{"compound": "ScAsO4", "space_group": "I-4", "method": "DFT (PBE)", "lowest zone-centre optic mode frequency (negative when imaginary) [cm^-1]": 60.38}